Calculated properties

[Sn(H$_{2}$PO$_{4}$)$_{2}$(OH)$_{2}$(H$_{2}$O)$_{2}$]⁰(aq) (octahedral, singlet, ligand bound by 2 phosphoryl O, protonated at phosphoryl O ×4; ligand, in any protonation state: phosphate) was studied in B3LYP-D4/C-PCM with no outer waters, where its minimum Sn–O(phosphoryl) bond distance equals 2.069 Å, its longest Sn–phosphoryl O bond length equals 2.075 Å, its minimum Sn–OH bond distance equals 1.997 Å, its longest Sn–OH bond length equals 2.034 Å, its d$_{min}$(Sn–OH2) equals 2.169 Å and its longest Sn–water bond distance equals 2.213 Å.